Simulation summary

Crystal & Space group & Case & Method & Remark & Result \\
\hline
silicon & Fd$\bar{3}$m & interstitial F at the perfect screw dislocation, Burgers vector 1/2⟨110⟩, line along ⟨110⟩, core structure: glide set, reconstructed with a double period, one defect per 15.4 Å of line & r2SCAN & this method missed its lab check & binding energy to the dislocation (positive if they attract, Fermi level 0.21 eV above the valence band) 1.28 eV; binding energy to the dislocation (positive if they attract, Fermi level 0.57 eV above the valence band) 1.46 eV \\
cadmium telluride & F$\bar{4}$3m & sulfur on the tellurium sublattice at the Te-core 30° Shockley partial dislocation, Burgers vector 1/6⟨112⟩, line direction ⟨110⟩, glide plane (111), lowest-energy core found, one defect per 18.5 Å of line & HSE06 on r²SCAN geometries & the same calculation in r2SCAN missed its lab check in Si & binding energy to the dislocation (positive if they attract, Fermi level 0.82 eV above the valence band) 0.25 eV; binding energy to the dislocation (positive if they attract, Fermi level 1.46 eV above the valence band) 0.16 eV \\
gallium arsenide & F$\bar{4}$3m & N_As at the Ga-core Lomer edge dislocation, Burgers vector 1/2⟨110⟩, line along ⟨110⟩, glide plane (001), core structure: 5/7 ring, one defect per 16.0 Å of line & r2SCAN & this method missed its lab check in Si; the clean dislocation would itself be charged; the crystal between the cell's cores is strongly sheared & binding energy to the dislocation (positive if they attract, charge 0) 1.12 eV \\
silicon carbide & P6$_3$mc & Ga substituting for Si at the C-core basal-plane 90° Shockley partial, 4H polytype, Burgers vector 1/3⟨1-100⟩, line along ⟨11-20⟩, glide plane (0001), core structure: glide set, with the single-period reconstruction, one defect per 12.3 Å of line & HSE06 on r²SCAN geometries & the same calculation in r2SCAN missed its lab check in Si & binding energy to the dislocation (positive if they attract, Fermi level 0.51 eV above the valence band) 0.73 eV; binding energy to the dislocation (positive if they attract, Fermi level 2.61 eV above the valence band) 0.50 eV \\
InP & F-43m & Mn on In's site at the In core of the 90° Shockley partial, Burgers vector 1/6⟨112⟩, line along ⟨110⟩, glide plane (111), core structure: glide set, with the double-period reconstruction, one defect per 16.7 Å of line & r2SCAN & this method missed its lab check in Si & binding energy to the dislocation (positive if they attract, charge 0) 0.62 eV \\
carbon & Fd$\bar{3}$m & hydrogen interstitial at the 90° Shockley partial, Burgers vector 1/6⟨112⟩, line along ⟨110⟩, glide plane (111), core structure: glide set, with the double-period reconstruction, one defect per 10.1 Å of line & HSE06 on r²SCAN geometries & the same calculation in r2SCAN missed its lab check in Si & binding energy to the dislocation (positive if they attract, charge 0) 2.93 eV; binding energy to the dislocation (positive if they attract, charge +1) 2.32 eV; binding energy to the dislocation (positive if they attract, charge -1) 3.48 eV \\
gallium nitride & P6$_3$mc & beryllium on the gallium sublattice at a threading edge dislocation with b = 1/3⟨11-20⟩, Burgers vector 1/3⟨11-20⟩, line along [0001], glide plane (1-100), core structure: 8 ring, one defect per 10.4 Å of line & r2SCAN & this method missed its lab check in Si & binding energy to the dislocation (positive if they attract, charge -1) 1.75 eV \\
germanium & Fd$\bar{3}$m & hydrogen interstitial at the 90° Shockley partial, Burgers vector 1/6⟨112⟩, line along ⟨110⟩, glide plane (111), core structure: glide set, with the single-period reconstruction, one defect per 16.1 Å of line & dielectric-dependent r²SCAN hybrid on r²SCAN geometries & the same calculation in r2SCAN missed its lab check in Si; the clean core has a lower form, which was corrected for; an electronic state is unsure & binding energy to the dislocation (positive if they attract, Fermi level at mid-gap, charge -1 at the core and +1 in the bulk) 0.97 eV \\